formula  system  method  remark  isotropic 14N hyperfine parameter at the most spin-polarized atom in charge state +2 [MHz]
N replacing O, plus added F, near the interface of an amorphous Al₂O₃ layer on amorphous InGaZnO₄  d_int = 6.5 Å (in a-InGaZnO₄, from interface #1)  HSE06  one site in one model; this method missed its lab check  25.2